First-principles data

r2SCAN predicts that Ta in an interstitial position in ordered Mg0.125Zn0.875Se in F-43m (ordered alloy) (remark: the spin is unsure; a lower state may be missing) has a local moment on the Ta atom (charge +1, in its PAW sphere) of 1.22 μB.